Computed values

BiCaCsCl$_{6}$ in #149 was studied in HSE, where its calculated band gap equals 5.09 eV.

SiBO$_{3}$F in #146 (start: r²SCAN) was studied in GW (G₀W₀@r2SCAN), where its calculated band gap equals 11.11 eV.

Within r²SCAN, Cr$_{2}$Mn$_{2}$NiO$_{8}$ in #44 is found to have a calculated band gap of 0.86 eV.

Li$_{2}$Te$_{2}$O$_{5}$ in #56 was studied in HSE, where its calculated band gap equals 4.21 eV.

Within HSE, cubic Rb$_{2}$GeF$_{6}$ is found to have a calculated band gap of 8.87 eV.

Within HSE, Cs3PtF in R-3c is found to have a calculated band gap of 2.33 eV.

Within HSE, TeSe$_{2}$ in #5 is found to have a calculated band gap of 1.22 eV.

AlTaO4 in C2/m was studied in HSE, where its calculated band gap equals 5.78 eV.

Within r²SCAN, CrTi$_{5}$Sb$_{2}$ in #140 is found to have a calculated band gap of 0.00 eV.

Within r2SCAN+D4, LiOH·3H2O in P1 is found to have a calculated band gap of 5.40 eV.

ordered Rb$_{0.5}$K$_{1.5}$S in #115 was studied in HSE, where its calculated band gap equals 3.10 eV.

Within r2SCAN+rVV10, FrSbS2 in P21/c is found to have a calculated band gap of 2.01 eV.

Within HSE, AuRbCl$_{3}$ in #12 is found to have a calculated band gap of 0.90 eV.

Within HSE, TiBAsO6 in Ima2 is found to have a calculated band gap of 5.41 eV.

YCuMgSe2S in Cmcm was studied in HSE, where its calculated band gap equals 1.95 eV.

Within HSE, CsGeBr$_{3}$ in #19 is found to have a calculated band gap of 3.79 eV.